With harmonic transition-state theory on RPBE//rev-vdW-DF2, we obtain for the reaction Ir(C2H4)2(Cp)* → Ir(cyclo[CCHCHCHCH])(C2H4)2* + H* on Ir(111) precovered with 3.7 NH per nm² (1.61 nm² cell) (remark: the layer has a lower arrangement that the search missed; the layer rearranges into a lower form than its reference; the search may have missed a lower arrangement of the layer; may be too fast, as any rise to the separated fragments isn't counted) a log10 of the forward rate constant in s⁻¹ at 200 °C of 4.8, a log10 of the forward rate constant in s⁻¹ at 300 °C of 6.2 and a log10 of the forward rate constant in s⁻¹ at 400 °C of 7.1.

With r²SCAN+rVV10, we obtain for polar orthorhombic (Pca21) Hf0.5Zr0.5O2 with Mg on 6.25% of the cation sites and compensating vacancies on 3.12% of the O sites ((111) film at 0% biaxial strain, one quasi-random Hf15Zr15Mg2O62 cell) a mean interatomic distance from Mg to its bonded neighbors of 2.077 Å.

Calculations on the gas-phase protolysis Sn(CH3)3(OH) + H2O → Sn(CH3)2(OH)2 + CH4 with transition-state theory with Eckart tunneling on PW6B95-D3(BJ)//ωB97X-D3(BJ) (remark: the same calculation in ωB97M-V missed its lab check on rates) yield a log10 of the bimolecular rate constant in cm³/(molecule·s) at 100 °C (high-pressure limit) of -31.8, a log10 of the bimolecular rate constant in cm³/(molecule·s) at 200 °C (high-pressure limit) of -28.1, a log10 of the bimolecular rate constant in cm³/(molecule·s) at 300 °C (high-pressure limit) of -25.6 and a log10 of the bimolecular rate constant in cm³/(molecule·s) at 400 °C (high-pressure limit) of -23.8.

With harmonic transition-state theory on rev-vdW-DF2, we obtain for scission of SiH₃CH₃* into CH₃* and SiH₃* on Si-terminated MoSi₂ (112) in its tetragonal form, precovered with 12.1 O atoms per nm² (1.24 nm² cell) (remark: this method missed its lab check on clean surfaces' barriers; the surface itself rearranges; the layer rearranges into a higher form than its reference, and a lower one may exist; the layer has a lower arrangement that the search missed; may include a further rebuilding of the surface; only an estimate, as no saddle converged) a log10 of the reverse rate constant in s⁻¹ at 300 °C, per site at unit coverages of -4.6.